Calculated properties

In the lab, unstrained Ge2Sb2Te5 (hexagonal, P-3m1) shows an optical gap of 0.5 eV. When trigonal GST225 (-0.5% uniaxial strain parallel to [1-100]) is calculated with DFT (LDA), the calculated lowest direct band-gap energy E_dir is 0.256 eV.
When Fe4 In9 Sm11 (space group Cmmm) is calculated with DFT-PBE, the cell parameter a is 14.67 Å, the unit-cell parameter b is 21.91 Å and the c-axis length is 3.784 Å.
When Al5 As1 N1 P3 (space group Imm2) is calculated with DFT-r2SCAN, the B0 is 99 GPa.
We ran PET-OMAD-S (machine-learned potential) on Hf1 N5 Nb2 Ta2 (space group I4/mmm) and found that its B0 is 295 GPa.
When Al1 Ga1 In2 S6 (space group P-6m2) is calculated with DFT (LDA), the calculated band gap Eg is 0.00 eV.
We ran DFT-r2SCAN on Cu1 Ga1 O8 W2 (space group C2/c) ((100)-plane biaxial strain: +2%, cell clamped out of plane) (remark: doubtful) and found that its direction-averaged hole mass mh (harmonic mean) is 2.970 mₑ.
We ran PW91 on In3 Pt2 (space group P-3m1) and found that its V/N is 20.9 Å³ per atom.
When Hf3 Nb2 O10 (space group I4/mmm) is calculated with DFT-r2SCAN, the DOS within ~0.4 eV of EF is 0.544 states/eV per atom.